clean TiN(100) surface, reaction Ru(chd)(CO)3 → Ru(chd)(CO)2* + CO* (Ru(chd)(CO)3 = tricarbonyl(1,3-cyclohexadiene)ruthenium) at a full inhibitor layer of ethanol (bound by EtOH → C2H5O* + ½ H2; 6.7 per nm²), less one molecule per cell,, at a gas pressure of 10 Pa, in a 1.78 nm² simulation cell | transition-state theory on r²SCAN+rVV10 (remark: not checked against measurements; an unconfirmed saddle; the product can fall back, so it assumes a further step that takes 1 s; with estimated vibrations) | log10 of net reaction events per site per second at 150 °C, disregarding competing reactions -22.2 | log10 of net reaction events per site per second at 250 °C, disregarding competing reactions -20.9 | log10 of net reaction events per site per second at 350 °C, disregarding competing reactions -20.0
a-HfO2 (6.7 OH/nm²), reaction [C7H8N]* + HfCl4 → Cl* + [C7H8N]HfCl3 at a full inhibitor layer of p-toluidine (bound by toluidine + OH* → C7H8N* + H2O; 4.2 per nm²), at a gas pressure of 10 Pa, in a 1.19 nm² simulation cell | transition-state theory on ωB97M-V//r²SCAN+rVV10 (remark: not checked against measurements; an unconfirmed saddle; one patch of a glass that a learned potential made; with estimated vibrations) | log10 of net reaction events per site per second at 150 °C, disregarding competing reactions -9.6 | log10 of net reaction events per site per second at 250 °C, disregarding competing reactions -8.0 | log10 of net reaction events per site per second at 350 °C, disregarding competing reactions -7.0
bare Cu(111) slab, reaction [C5H7O2]* + Ru(tmm)(CO)3 → [C5H7O2]Ru(tmm)(CO)2* + CO (Ru(tmm)(CO)3 = tricarbonyl(trimethylenemethane)ruthenium) at a full inhibitor layer of acetylacetone (enol) (bound by Hacac → C5H7O2* + ½ H2; 2.7 per nm²), at a gas pressure of 10 Pa, in a 1.48 nm² simulation cell | transition-state theory on r²SCAN+rVV10 (remark: not checked against measurements; from a constrained structure, not a true saddle; the final products' energy is unknown; with estimated vibrations) | log10 of net reaction events per site per second at 150 °C, disregarding competing reactions -21.9 | log10 of net reaction events per site per second at 250 °C, disregarding competing reactions -17.9 | log10 of net reaction events per site per second at 350 °C, disregarding competing reactions -15.2
bare Ru(0001) slab, reaction RuO4 → RuO4* (between the inhibitors) at a full inhibitor layer of ethanethiol (bound by EtSH → C2H5S* + ½ H2; 6.3 per nm²), at a gas pressure of 10 Pa, in a 1.57 nm² simulation cell | transition-state theory on r²SCAN+rVV10 (remark: not checked against measurements; each molecule is taken to wait as the bound ion; from a constrained structure, not a true saddle; the adsorbed precursor is ionized, so this holds only at about one per cell; the inhibitors move aside, over an unknown barrier; the top may be a constrained point on the way into the layer; with estimated vibrations) | log10 of net reaction events per site per second at 150 °C, disregarding competing reactions -0.4 | log10 of net reaction events per site per second at 250 °C, disregarding competing reactions 1.8 | log10 of net reaction events per site per second at 350 °C, disregarding competing reactions 2.8
amorphous SiO2 with 4.1 OH per nm², reaction C4H11O2Si* + H2O → C4H12O3Si + H* at a full inhibitor layer of butyltrihydroxysilane (bound by Si(nBu)(OH)3 + H* → SiC4H11O2* + H2O; 2.8 per nm²), 1.45 nm² cell, gas at 10 Pa | transition-state theory on r²SCAN+rVV10 (remark: this method missed its lab check on layers' densities and losses; one patch of a glass that a learned potential made; the slab has a lower form) | log10 of net reaction events per site per second at 150 °C, disregarding competing reactions -10.8 | log10 of net reaction events per site per second at 250 °C, disregarding competing reactions -8.8 | log10 of net reaction events per site per second at 350 °C, disregarding competing reactions -7.4 | log10 of net reaction events per site per second at 450 °C, disregarding competing reactions -6.4
bare W(110) slab, reaction HfCp2Me2 → Hf(C5H5)2Me* + Me* (HfCp2Me2 = bis(cyclopentadienyl)dimethylhafnium) at a full inhibitor layer of aniline (bound by aniline → C6H6N* + ½ H2; 2.7 per nm²), at a gas pressure of 10 Pa, in a 1.48 nm² simulation cell | transition-state theory on r²SCAN+rVV10 (remark: not checked against measurements; from a constrained structure, not a true saddle; its electronic state is in doubt; the final products' energy is unknown; with estimated vibrations) | log10 of net reaction events per site per second at 150 °C, disregarding competing reactions -32.6 | log10 of net reaction events per site per second at 250 °C, disregarding competing reactions -27.1 | log10 of net reaction events per site per second at 350 °C, disregarding competing reactions -23.4
amorphous Al2O3 with 7.2 OH per nm², carrying the product of O-H* + Ru(acac)2(CO)2 → O-Ru(acac)(CO)2* + Hacac, reaction Ru(acac)(CO)2* + H2 → RuH(CO)2* + Hacac, at a gas pressure of 10 Pa, in a 2.22 nm² simulation cell | transition-state theory on r²SCAN+rVV10 (remark: not checked against measurements; one patch of a glass that a learned potential made; the slab has a lower form) | log10 of net reaction events per site per second at 150 °C, disregarding competing reactions -0.5 | log10 of net reaction events per site per second at 250 °C, disregarding competing reactions 0.0 | log10 of net reaction events per site per second at 350 °C, disregarding competing reactions 0.4 | log10 of net reaction events per site per second at 450 °C, disregarding competing reactions 0.7
uncovered cubic TaN(100) in a distorted form, reaction [C2H5O]* + Hf(NMe2)4 → NMe2* + [C2H5O]Hf(NMe2)3 (Hf(NMe2)4 = tetrakis(dimethylamido)hafnium) at a full inhibitor layer of ethanol (bound by EtOH → C2H5O* + ½ H2; 7.8 per nm²), at a gas pressure of 10 Pa, in a 1.54 nm² simulation cell | transition-state theory on optB88-vdW//r²SCAN+rVV10 (remark: not checked against measurements; a structure isn't fully relaxed; a surface atom is drawn up, over an unknown barrier; from a constrained structure, not a true saddle; its electronic state is in doubt; the final products' energy is unknown; the ideal slab's distortion is peculiar to this cell; with estimated vibrations) | log10 of net reaction events per site per second at 150 °C, disregarding competing reactions -50.1 | log10 of net reaction events per site per second at 250 °C, disregarding competing reactions -42.2 | log10 of net reaction events per site per second at 350 °C, disregarding competing reactions -36.8